Calculated properties

BaTl2O4 [Fd-3m] by r2SCAN → ΔHf -1.39 eV atom⁻¹
SrIr2P2 [C2/c] by r2SCAN → ΔHf -0.97 eV atom⁻¹
CuTl2CsBr5 [I4/mcm] by r2SCAN+rVV10 → ΔHf -1.02 eV atom⁻¹
Al2GaMn [I4/mmm] by r2SCAN → ΔHf -0.18 eV atom⁻¹